MS1 gives La₄HfAs₅ (I4) a density of states within about 0.2 eV of the Fermi level of 0.234 states/eV per atom.